First-principles data

Crystal, Case, Method, Remark, Result
methylated amorphous SiO2 with 2.8 × 10¹⁴ Si-CH3/cm² and 1.4 × 10¹⁴ OH/cm² (SiOCH model), "reaction Co(CO)3(NO) → Co(CO)2(NO)* + CO, 1.45 nm² cell", rev-vdW-DF2//r2SCAN+rVV10, r2SCAN+rVV10 missed its lab check on barriers; one patch of a glass that a learned potential made; the slab may have a lower form, ΔE‡ (from the adsorbed state) 1.44 eV; ETS relative to the separated reactants 1.03 eV
"stepped Si(001)-(2×1) with nonrebonded SB steps, H-terminated except at the reaction site", "reaction SiHCl3(g) → SiCl3* + H* (dissociative adsorption) at two neighbouring atoms of a step's edge (bare Si and bare Si), 4.73 nm² cell", HSE06-D3(BJ)//r2SCAN+rVV10, r2SCAN+rVV10 missed its lab check on barriers; a spin crossing wasn't calculated; its electronic state is in doubt, "transition-state energy relative to the adsorbed state 0.45 eV; ETS relative to separated reactants -0.12 eV; activation energy of the reverse reaction 2.34 eV; Ea,overall (largest energy increase from any state to a later one) 0.45 eV"